Computed values

## surface-bound AlF on the (100) facet of rhodium, periodic surface cell of 1.16 square nanometres
rev-vdW-DF2 results
remark: not checked against measurements
average E$_{ads}$ at 12.0 adsorbates/nm², negative for exothermic adsorption: -3.70 eV
average E$_{ads}$ at 13.8 adsorbates/nm², negative for exothermic adsorption: -3.58 eV